InGaZnO4 in the amorphous state, O atom (bonded to 2 In and 1 Zn; 2.91 Å from the defect) at an O vacancy (charge 0; the missing O was bonded to 2 In, 1 Ga and 1 Zn; nearest metals In at 1.8 Å, Zn at 1.9 Å, Ga at 2.2 Å, In at 2.7 Å and Zn at 3.2 Å) / r²SCAN (remark: such values missed their lab check; a learned potential made the glass) / quadrupole coupling C_Q of ¹⁷O: 5.32 MHz / field-gradient asymmetry η: 0.62